Compound; Symmetry; System; Theory; Remark; Result; expt.
orthorhombic TiNbGe2; Cmmm, orthorhombic; +2.4% [010]/[001] shear strain; LAK; -; calculated band gap 0.00 eV; -
monoclinic Pt2PdRuSi4; Pm, monoclinic; -; PET-OMat-S (machine-learned potential); -; E_f -0.65 eV atom⁻¹; -
orthorhombic ordered MnSe0.75Te0.25; Pmm2, orthorhombic; -; r²SCANh; -; calculated band gap 1.68 eV; -
orthorhombic ordered Hf0.5Ti0.5WO4; Cmmm, orthorhombic; uniaxial strain ∥ [001]: +1%, transverse dimensions constant; DFT-r2SCAN; -; "mean distance to the closest neighbouring atom 1.999 Å; shortest Hf–neighbor distance in the first coordination shell 2.054 Å; maximum distance from Hf to its first-shell neighbors 2.145 Å"; -
Ge3Si; P63mc; -; GFN1-xTB (tight binding); without LO-TO splitting; ω_max(Γ) 323 1/cm; -
tetragonal TaVC2; P4/mmm, tetragonal; -; DFT-PBE; -; E_f -0.52 eV atom⁻¹; -
tetragonal TlAl2P3; I-4m2, tetragonal; -; WC; -; directional harmonic mean hole mass ⟨1/mh*⟩⁻¹ 0.207 m_0; -
rhombohedral Li2NbBiO6; R3, rhombohedral; +3.6% isotropic strain within the (0001) plane; DFT-PBEsol; -; out-of-plane strain normal to (0001) -0.242 %; -
orthorhombic Ti2TaCo6Al3; Pmm2, orthorhombic; -; EAM (force field); -; "Hill-averaged shear modulus GH 45.68 GPa; Young's modulus (Voigt–Reuss–Hill average) 124.0 GPa"; -
tetragonal Ru4Ir; I4/mmm, tetragonal; -; DFT-PBE; -; "density of states within about 0.2 eV of the Fermi energy 1.039 states/eV per atom; direction-averaged Drude plasma frequency 8.869 eV; intraband plasma energy for polarisation parallel to the basal plane 9.198 eV; intraband plasma frequency ωp (E ∥ c) 8.172 eV; ⟨ρλ⟩ (orientational average) 4.418 10⁻¹⁶ Ω m²; bulk resistivity × MFP, basal plane 4.045 10⁻¹⁶ Ω m²"; -
orthorhombic Al3BSb2As2; Pmm2, orthorhombic; -; MACE-MPA-0 (machine-learned potential); -; lowest optical-branch frequency at the BZ center (negative for an imaginary mode) 58.28 1/cm; -
cristobalite-type BPO4; I-4; -0.5% uniaxial strain along [110]; DFT-PBE; -; "strain energy 0.179 meV per atom; applied uniaxial stress (σ > 0 for tension) -0.491 GPa"; -
8H-zinc(II) sulfide; P6_3mc, hexagonal; -1% isotropic strain within the (0001) plane; DFT-PBE; -; electron effective mass m* 0.17 m_0; unstrained ZnS (phase not stated): electron mass = 0.28 m_e (at Γ)
orthorhombic ordered In0.8Al0.2P; Imm2, orthorhombic; at 6 GPa; AM05; -; electron effective mass m* 0.11 m_0; -
WSeTe; -; two-dimensional (2D) nanosheet, ε = +1% along the shortest lattice translation, zero transverse strain; HSE06@PBE; -; calculated minimum direct band gap 1.824 eV; -
monoclinic AlTaO4 (aluminium tantalate); Pc, monoclinic; -; MS2; doubtful: it includes the strain energy of another functional's geometry; E_f -3.06 eV atom⁻¹; -